Simulation summary

We ran rev-vdW-DF2 on CHNHC adsorbed on Ni(111) and found that its nearest-neighbour C_ads–Ni_surf distance is 1.82 Å, its nearest-neighbour N_ads–Ni_surf distance is 2.20 Å, its r_max(C–N), adsorbate-internal bonds is 1.42 Å, its d_N–H of the adsorbed species is 1.03 Å and its d_C–H of the adsorbed species is 1.10 Å.
We ran DFT-r2SCAN on an O atom (bonded to 1 Ga and 3 Zn; 2.71 Å from the defect) at interstitial H (charge -1; as a hydroxyl; nearest metals Zn at 2.3 Å, Zn at 2.4 Å, In at 2.5 Å, Ga at 2.6 Å and Ga at 2.8 Å) in amorphous 1:1:2 indium-gallium-zinc oxide (remark: not checked against measurements; a learned potential made the glass; it may ionize in a larger cell; metals trap two of the electrons, and in HSE06 such forms are almost never as stable as charge +1; without the cell's charged background, about 0.2 eV higher per unit of positive charge; with the core hole its sign may differ) and found that its O 1s binding energy shift in the initial-state approximation, relative to the O mean in the pristine film is -0.07 eV and its O 1s binding energy shift in the initial-state approximation, relative to the same atom without the defect is -0.51 eV.
When [Hf(C₅H₇O₂)(OH)₃(H₂O)] dissolved in water (octahedral, singlet, ligand bound by 2 carbonyl O; ligand, in any protonation state: acetylacetonate) is calculated with ωB97M-V/SMD//B3LYP-D4 with 12 explicit outer waters, the total intrinsic atomic orbital (IAO) charge on the outer waters is -0.08 e.
When the reaction CCHCHC* → 2 CHC* on Al/Ni-terminated NiAl(110) is calculated with r2SCAN+rVV10//rev-vdW-DF2 (remark: not checked against measurements), the ΔE_r (each adsorbed species calculated separately) is 0.14 eV.
When gaseous BCl(NH2) (name: amidochloroboron) is calculated with ωB97M-V//ωB97X-D3(BJ), the B-centred 2s character of the orbital holding the additional electron in the structurally relaxed anion is 39 %, the B-centred 2p character of the orbital holding the additional electron in the structurally relaxed anion is 35 %, the Cl-centred 3p character of the orbital holding the additional electron in the structurally relaxed anion is 8 %, the H-centred 1s character of the orbital holding the additional electron in the structurally relaxed anion is 5 %, the proportion of the added electron's orbital lying outside the occupied shells of the free atoms at the optimized anion geometry is 11 % and the RMS radius of the excess-electron orbital in the relaxed anion is 1.8 Å.
When Co(EtCp)2 adsorbed on bare Cu(111) (adsorbed as the whole molecule, 0.67 per square nanometre) is calculated with r2SCAN+rVV10, the E_def,surf is 0.01 eV, the E_def(adsorbate) is 0.23 eV, the interaction energy between the distorted adsorbate and distorted surface is -1.89 eV and the dispersion component of the adsorption energy from the nonlocal correlation functional is -0.73 eV.
When gaseous GaH(PH3) (name: hydrido(phosphine)gallium) is calculated with ωB97X-D3(BJ), the center-to-ligand Ga-H separation is 1.694 Å, the Ga–P separation is 2.772 Å and the H-Ga-P bond angle is 71 °.
We ran DFT-PBEsol on the open step along [11-2] on the (111) surface of Rh (Fm-3m) (unreconstructed, one layer high, from the vicinal (243) surface with terraces 8.0 Å wide, for the Rh atom with 11 neighbours within 3.20 Å) and found that its atomic shift from the bulk-truncated position perpendicular to the vicinal plane (positive toward the vacuum) is 0.04 Å, its mean bond strain with respect to the bulk crystal is -0.2 % and its centroid of the occupied d-projected DOS with respect to E_F is -2.92 eV.
When gaseous SiCl4(NHMe2) (name: tetrachloro(dimethylamine)silicon) is calculated with ωB97X-D3(BJ), the shortest distance from the central silicon atom to a ligand chlorine atom is 2.073 Å, the longest Si–Cl distance from the central atom to a ligand is 2.106 Å, the Si–N separation is 2.123 Å, the narrowest Cl–Si–Cl angle is 94 °, the max. bond angle Cl-Si-Cl is 122 ° and the smallest Cl–Si–N bond angle is 85 °.
We ran ωB97M(2) with measured sublimation enthalpies on the reaction Ru(C6H6)(tmm)(g) + 8 N2O(g) → Ru(s) + C6H6(g) + 4 CO2(g) + 3 H2(g) + 8 N2(g) (tmm: trimethylenemethane) (remark: the same calculation in ωB97M-V missed its lab check) and found that its 298 K reaction enthalpy is -24.82 eV.
We ran scalar-relativistic ωB97M-V on a single gas-phase pair of neutral Ti and Cu atoms (ΔE = E_pair − ΣE_atom, lowest electronic state identified) (remark: not checked against measurements) and found that its interatomic potential energy U(r) at r = 0.5 Å is 1115.1 eV, its interatomic potential energy U(r) at r = 0.6 Å is 576.3 eV, its interatomic potential energy U(r) at r = 0.7 Å is 320.8 eV, its interatomic potential energy U(r) at r = 0.8 Å is 190.5 eV, its interatomic potential energy U(r) at r = 0.9 Å is 117.4 eV and its interatomic potential energy U(r) at r = 1 Å is 72.92 eV.
We ran r2SCAN+rVV10 on the reaction O-[C5H13O2Si]* + MoO2Cl2 → O-MoO2Cl* + [C5H13O2Si]Cl at a full inhibitor layer of trimethoxy(propyl)silane (bound by Si(nPr)(OMe)3 + H* → SiC5H13O2* + CH4O; 0.7 per nm²) on methylated amorphous SiO2 (a model of SiOCH), with 2.8 Si-CH3 and 1.4 OH per nm² (1.45 nm² cell) (remark: one patch of a glass that a learned potential made; the slab may have a lower form) and found that its reacting Si-Cl distance at the transition state is 2.46 Å, its reacting Mo-O distance at the transition state is 2.18 Å, its reacting Si-O distance at the transition state is 1.85 Å and its reacting Mo-Cl distance at the transition state is 2.60 Å.
When the removal of one surface atom as H2O(g) on (1̄11) surface of monoclinic HfO₂, bare at first, then loaded with 5.3 HF per nm² (1.31 nm² surface cell) is calculated with rev-vdW-DF2//r2SCAN+rVV10 (remark: not checked against measurements; a rebuilt layer, which a real surface needn't reach; an upper bound), the E_rem, lowest value among the sites found, any ligands sourced from the surface is 1.25 eV.
We ran PBEsol on r2SCAN+rVV10 geometries on a freestanding (210)-oriented antipolar Pbca Hf₀.₅Zr₀.₅O₂ thin film with a thickness of 3 cation layers (clean slab, Hf and Zr on alternating planes, indexed to a 10.0 × 5.2 × 5.1 Å bulk cell) (remark: not checked against measurements; it may have no barrier to the lower form; only metastable) and found that its surface energy per unit area (mean of both faces) is 1.79 J/m2, its E_rel (reference: bulk monoclinic P21/c) is 1405.1 meV per cation and its absolute vacuum-level difference between the two surfaces is 0.01 eV.
When an ordered monolayer of the thiol C11H24S (R-SH → RS* + ½ H2, R = undecyl) on bare Ag(111) (5.56 molecules per nm², 2 per cell) is calculated with rev-vdW-DF2 (remark: this kind of calculation missed its lab check; without the metal adatoms that real thiolates bind; such tilts were far too large), the mean θ_tilt (tail axis to surface normal) is 16 °.
We ran DFT-HSE06 on the F_C-C_Si complex in 4H-carborundum (most stable configuration of each charge state) (remark: not checked against measurements) and found that its lowest eigenvalue of the elastic dipole tensor in charge state +2, with the Fermi level at the VBM (positive for lattice expansion) is -15.4 eV, its P_2 (principal elastic dipole components ordered P_1 ≤ P_2 ≤ P_3, positive = expansive), q = +2, E_F = E_VBM is -10.1 eV and its maximum eigenvalue of the elastic dipole tensor P_ij for q = +2 and E_F = E_VBM (positive = expansive) is 9.2 eV.
When dissociative electron ionisation of an isolated SbFCl₂ molecule giving neutral SbCl₂, F⁺ and 2 outgoing electrons is calculated with ωB97M-V//ωB97X-D3(BJ) (remark: not checked against measurements), the reaction threshold energy from thermochemistry at 0 K is 22.02 eV.
We ran DFT-r2SCAN on an O atom (bonded to 3 Ga at 1.87 to 1.95 Å) in a-Ga₂O₃ (sample 4, generated by quenching, no defect introduced) (remark: such values missed their lab check; a learned potential made the glass) and found that its ¹⁷O quadrupolar coupling constant C_Q is 5.91 MHz and its electric-field-gradient (EFG) asymmetry η is 0.65.
When an In atom (bonded to 6 O; 2.70 Å from the defect) at an O vacancy holding two H (charge +2; as one H on metal and a hydroxyl; the missing O was bonded to 2 In, 1 Ga and 1 Zn; nearest metals Ga at 1.9 Å, Zn at 2.4 Å, In at 2.7 Å, In at 3.0 Å and In at 3.7 Å) in amorphous 3:2:1 indium-gallium-zinc oxide is calculated with DFT-r2SCAN (remark: such values missed their lab check, which had only other elements; a learned potential made the glass; the sign means little, as η is near 1), the ¹¹⁵In nuclear quadrupole coupling constant (C_Q) is -245 MHz and the electric-field-gradient (EFG) asymmetry η is 0.97.
We ran ωB97X-D3(BJ) on gaseous InMe(SiMe3)⁻ (singlet, anion of: methyl(trimethylsilyl)indium) and found that its center-to-ligand In-C separation is 2.285 Å, its In–Si separation is 2.694 Å and its C-In-Si bond angle is 88 °.
We ran DFT-r2SCAN on a Zn atom (bonded to 4 O; 2.57 Å from the defect) at an O vacancy holding two H (charge +2; as one H on metal and a hydroxyl; the missing O was bonded to 1 In and 3 Zn; nearest metals Zn at 1.9 Å, In at 1.9 Å, Zn at 2.0 Å, Zn at 3.1 Å and Zn at 3.2 Å) in a-InGaZnO₄ at a low density of 4.75 g/cm³ (remark: not checked against measurements; a learned potential made the glass; without the cell's charged background, about 0.2 eV higher per unit of positive charge; with the core hole its sign may differ) and found that its Zn 1s binding energy shift in the initial-state approximation, relative to the Zn mean in the pristine film is 0.18 eV and its Zn 1s binding energy shift in the initial-state approximation, relative to the same atom without the defect is 0.38 eV.
We ran DFT-r2SCAN on Ge-substituted InAs (F-43m, As-site dopant fraction 6.25%, dopant concentration 1.1×10²¹ cm⁻³) (regular array of uncharged dopant atoms, r2SCAN+rVV10-optimized cell of the undoped host, spin-orbit effects omitted) (remark: the same calculation in HSE06 missed its lab check) and found that its computed hole-induced band gap change in the pristine host (jellium model, equal carrier density) is 0.021 eV, its blue shift of the absorption edge of the undoped host at the same hole concentration in jellium is 0.573 eV, its conductivity effective mass of the undoped host with an equal hole concentration in jellium is 0.504 m_0 and its unscreened plasma energy of the pristine host with as many holes and a uniform compensating background charge is 1.74 eV.
When interstitial As in 3R-MoS2 (R3m) is calculated with DFT-HSE06 (remark: a lower state may be missing; a charge may not be stable; this method missed its lab check), the (3+/2+) charge transition level above the VBM is 0.23 eV, the (3+/2+) charge transition level below the CBM is 1.11 eV, the (2+/+) charge transition level above the VBM is 0.33 eV and the (2+/+) charge transition level below the CBM is 1.00 eV.
When the gas-phase reaction MoOCl4 + Si(OH)(OSiH3)3 → Mo(OSi(OSiH3)3)(OH)Cl4 (second reactant: a molecular model of a lone silanol; surface modeled: silica) is calculated with PW6B95-D3(BJ)//ωB97X-D3(BJ) (remark: not checked against measurements), the 298 K reaction enthalpy is 7.3 kJ mol⁻¹.